DFT results

IrY3O6 in R-3, rhombohedral, electron carriers by HSE06 + spin-orbit coupling (remark: The electrons are so heavy that they may hop rather than move in bands, which the calculation assumes) → Seebeck coefficient at 600 K and a carrier concentration of 1e+18 cm⁻³ -803 uV/K, Seebeck coefficient at 600 K and a carrier concentration of 1e+19 cm⁻³ -604 uV/K, Seebeck coefficient at 600 K and a carrier concentration of 1e+20 cm⁻³ -406 uV/K, Seebeck coefficient at 600 K and a carrier concentration of 1e+21 cm⁻³ -206 uV/K
Al2CaTe4 in P4/nbm, tetragonal, holes in the valence band by HSE06 + spin-orbit coupling → maximum power factor per unit relaxation time (PF/τ) at room temperature 10 ×10¹⁰ W/(m K² s), maximum power factor per unit relaxation time (PF/τ) at 600 K 21 ×10¹⁰ W/(m K² s), maximum power factor per unit relaxation time (PF/τ) at 900 K 32 ×10¹⁰ W/(m K² s)
SnCoF6 in R-3, rhombohedral, evaluated at temperature T = 600 K by r2SCAN+U → lattice thermal conductivity κ_L in the a direction 2.4 W m-1 K-1, κ_lat (b axis) 2.4 W m-1 K-1, κ_L along c 3.2 W m-1 K-1
VZn2BiO6 in P-1, triclinic, evaluated at temperature T = 300 K by r²SCAN → lattice thermal conductivity κ_L 1.8 W m-1 K-1, k_L (no isotope scattering) 1.8 W m-1 K-1, κ_lat (grain size 100 nm) 1.4 W m-1 K-1, phononic thermal diffusivity 0.71 mm²/s, isochoric heat capacity Cv 2.49 MJ/(m³ K), anharmonic phonon linewidth as a percentage of phonon frequency (weighted by heat capacity) 4.0